compound & case & theory & remark & isotropic ¹¹⁹Sn hyperfine coupling constant A$_{iso}$ [MHz] & anisotropic part (A∥ − a)/2 of the ¹¹⁹Sn hyperfine interaction [MHz] \\
\hline
rutile tin dioxide & Cr replacing Sn, charge -1, spin 3/2, about D2h symmetry, nucleus: Sn with 6 O at 2.04 to 2.09 Å, 3.15 Å from the atom with the most spin, mean of 2 alike & HSE06 & the isotropic part lacks core polarization & -109 & -2.08 \\